compound & symmetry & system & method & surface energy σ [J m-2] \\
\hline
Sr2LaMoO5N & Cmc2_1, no. 36 & (010)-oriented surface & r2SCAN & 0.7 \\